First-principles data

orthorhombic BiOS2Y (#46); r2SCAN0 (remark: doubtful: it includes the strain energy of another functional's geometry); Bi2OS2–Y2OS2 mixing energy (Ibam endmembers as reference): -3.083 meV/atom